r2SCAN+rVV10 shifted to the HSE06 gap predicts that Cs2Li2CeS4 [No. 12] has a RI (long-wavelength limit) of 2.16, a clamped-ion dielectric permittivity ε(∞) of 4.67, a refractive index at a wavelength of 589 nm of 2.33, a birefringence in the long-wavelength limit of 0.138, an optical birefringence at 589 nm of 0.219 and a direct optical absorption onset E_onset at 1 μm⁻¹ of 2.50 eV.
r2SCAN+rVV10 shifted to the HSE06 gap predicts that C2H4AlCl4Cu [Pna21] has a RI (long-wavelength limit) of 1.68, a clamped-ion dielectric permittivity ε(∞) of 2.83, a refractive index at a wavelength of 589 nm of 1.71, a birefringence in the long-wavelength limit of 0.047, an optical birefringence at 589 nm of 0.053 and an Abbe value of 44.
r2SCAN+rVV10 shifted to the HSE06 gap predicts that RbAg2PSe3S [No. 8] has a RI (long-wavelength limit) of 2.48, a clamped-ion dielectric permittivity ε(∞) of 6.17, a refractive index at a wavelength of 589 nm of 2.70, a birefringence in the long-wavelength limit of 0.180, an optical birefringence at 589 nm of 0.230 and a direct optical absorption onset E_onset at 1 μm⁻¹ of 2.65 eV.
r2SCAN shifted to the HSE06 gap gives KHgPdF6 [C2] a RI (long-wavelength limit) of 1.59, a clamped-ion dielectric permittivity ε(∞) of 2.52, a refractive index at a wavelength of 589 nm of 1.62, a birefringence in the long-wavelength limit of 0.102, an optical birefringence at 589 nm of 0.114 and an Abbe value of 27.